First-principles data

Q: What does r2SCAN+rVV10 give for HfO₂:Si (Pca2₁, Si on 6.25% of cation sites) ((111) film, equibiaxial strain +1%, one SQS realization, cell contents Hf₃₀Si₂O₆₄)?
A: The ECN(Si) is 5.2, the average length of bonds to Si is 1.799 angstrom, the ECN(Hf) is 6.3, the average length of bonds to Hf is 2.116 angstrom, the ECN(O) is 3.1 and the average length of bonds to O is 2.081 angstrom.

Task: estimate the r2SCAN+rVV10 result for non-polar orthorhombic (Pbcn) HfO₂ with Si on 6.25% of the cation sites and uncompensated vacancies on 1.56% of the O sites (relaxed lattice parameters and positions (zero stress), one Hf₃₀Si₂O₆₃ SQS, no configurational averaging).
Answer: ECN(Si) 5.4, average length of bonds to Si 1.785 angstrom, ECN(Hf) 5.7, average length of bonds to Hf 2.081 angstrom, ECN(O) 2.8 and average length of bonds to O 2.046 angstrom

Q: What does r2SCAN+rVV10 give for Si-doped antipolar orthorhombic Pbca ZrO₂ with 6.25% of the cation sites occupied by Si (lattice-matched to the polar phase's (001) plane under 0% biaxial strain, own minimum-energy orientation, cation disorder from a single Zr₃₀Si₂O₆₄ SQS)?
A: The ECN(Si) is 4.0, the average length of bonds to Si is 1.671 angstrom, the ECN(Zr) is 6.7, the average length of bonds to Zr is 2.148 angstrom, the ECN(O) is 3.1 and the average length of bonds to O is 2.086 angstrom.

Q: What does r2SCAN+rVV10 give for ZrO₂, tetragonal, S.G. P42/nmc, 3.12% of cation sites occupied by Si (relaxed lattice parameters and positions (zero stress), one Zr₃₁SiO₆₄ SQS, no configurational averaging)?
A: The ECN(Si) is 4.0, the average length of bonds to Si is 1.677 angstrom, the ECN(Zr) is 6.6, the average length of bonds to Zr is 2.150 angstrom, the ECN(O) is 3.2 and the average length of bonds to O is 2.120 angstrom.

Q: What does r2SCAN+rVV10 give for polar orthorhombic (Pca21) Hf0.5Zr0.5O2 with Si on 6.25% of the cation sites ((111) film at -2% biaxial strain, one quasi-random Hf15Zr15Si2O64 cell)?
A: The ECN(Si) is 5.2, the average length of bonds to Si is 1.787 angstrom, the ECN(Hf) is 6.3, the average length of bonds to Hf is 2.101 angstrom, the ECN(Zr) is 6.5 and the average length of bonds to Zr is 2.123 angstrom.

Task: estimate the r2SCAN+rVV10 result for antipolar orthorhombic (Pbca) HfO2 with Si on 12.5% of the cation sites, with the dopants clustered on neighbouring sites (Hf₂₈Si₄O₆₄ supercell, zero stress).
Answer: ECN(Si) 4.9, average length of bonds to Si 1.749 angstrom, ECN(Hf) 6.7, average length of bonds to Hf 2.128 angstrom, ECN(O) 3.0 and average length of bonds to O 2.043 angstrom